Simulation summary

Within GGA-PBEsol, Ge1 O12 Si4 Sn1 [C2] (remark: doubtful) is found to have a harmonic mean of the directional hole effective masses of 3.760 m_e.
Ga2 In1 O6 Sc1 [R3] was studied in WC (remark: doubtful), where its harmonic mean of the directional hole effective masses equals 1.788 m_e.
ordered K0.25Rb0.75NaTe [P-43m] was studied in PBE+D3(BJ) (remark: doubtful), where its harmonic mean of the directional hole effective masses equals 7.850 m_e.
Bi1 Na2 O4 Sb1 [C2] was studied in r²SCAN, where its harmonic mean of the directional hole effective masses equals 1.046 m_e.
Within LDA, Ag1 Br4 Sb1 [P2/m] (remark: doubtful) is found to have a harmonic mean of the directional hole effective masses of 1.367 m_e.
Pb4Zr2HfTiO12 [Amm2] was studied in GGA-PBEsol (remark: doubtful), where its harmonic mean of the directional hole effective masses equals 0.537 m_e.
ordered In0.125Ga0.125Sc0.75N [Fmm2] was studied in LDA, where its harmonic mean of the directional hole effective masses equals 0.397 m_e.
Within rev-vdW-DF2, ordered Sn0.5Ge0.5Se0.25S0.5Te0.25 [Pm] (remark: doubtful: the gap is so narrow that the bands may be inverted) is found to have a harmonic mean of the directional hole effective masses of 0.283 m_e.
ordered K0.5Rb1.5HgO2 [Amm2] was studied in PBE+U (remark: doubtful), where its harmonic mean of the directional hole effective masses equals 2.619 m_e.
ordered Al0.5In0.5P [P-4m2] was studied in GGA-PBEsol, where its harmonic mean of the directional hole effective masses equals 0.244 m_e, its Voigt–Reuss–Hill shear modulus equals 38.18 GPa, its aggregate Young's modulus Y (VRH) equals 98.22 GPa, its ΔE_mix vs. F-43m AlP and F-43m InP equals 10.88 meV atom⁻¹, its Poisson's ratio (Voigt–Reuss–Hill average) equals 0.286 and its longitudinal acoustic velocity (polycrystalline average) equals 5.857 km s⁻¹.
Within GGA-PBEsol, Cs2 O6 S2 Zn1 [R-3m] (remark: doubtful) is found to have a harmonic mean of the directional hole effective masses of 5.061 m_e.
YAl3F12 [Im-3m] was studied in GGA-PBE (remark: doubtful), where its harmonic mean of the directional hole effective masses equals 4.445 m_e.
Ba1 I3 Rb1 [Pnma] was studied in GGA-PBEsol, where its harmonic mean of the directional hole effective masses equals 0.924 m_e.
A 2D sheet of ordered W0.5Mo0.5Se2 [Pmma] (thickness 1 layer) was studied in PBE+D3(BJ), where its harmonic mean of the directional hole effective masses equals 0.551 m_e.
ordered PbSn0.5Ge0.5S2 [Pm] was studied in r2SCAN+rVV10, where its harmonic mean of the directional hole effective masses equals 0.470 m_e.
Within r²SCAN, 3R-MoSSe [R3m] is found to have a harmonic mean of the directional hole effective masses of 0.734 m_e.
A 2D sheet of epsilon-MoO3 (3 monolayers) was studied in r2SCAN+rVV10, where its harmonic mean of the directional hole effective masses equals 1.155 m_e.
Cs3K3ZnSe4 [P63mc] was studied in GGA-PBEsol (remark: doubtful), where its harmonic mean of the directional hole effective masses equals 1.265 m_e.
A 2D sheet of tellurobismuthite (Bi2Te3) (2 monolayers) was studied in r2SCAN+rVV10, where its harmonic mean of the directional hole effective masses equals 5.634 m_e.
Within GGA-PBEsol, ordered NaTa0.5Nb0.5O3 [R3] (remark: doubtful) is found to have a harmonic mean of the directional hole effective masses of 4.726 m_e.
ordered Mg2.5Zn0.5Al2N4 [P1] was studied in r²SCAN (remark: doubtful), where its harmonic mean of the directional hole effective masses equals 1.915 m_e.
ordered BiSI0.25Cl0.75 [Pm] was studied in PBE+D3(BJ), where its harmonic mean of the directional hole effective masses equals 0.715 m_e and its ΔE_mix vs. Pnma BiSCl and Pnma BiSI equals 7.749 meV atom⁻¹.
A sheet of Hf2Zr2S5Se3 [Cm] (1 layer) was studied in LDA, where its harmonic mean of the directional hole effective masses equals 0.171 m_e.
Within LDA, Sr2HfZrS4O2 [C2/m] (remark: doubtful) is found to have a harmonic mean of the directional hole effective masses of 0.652 m_e.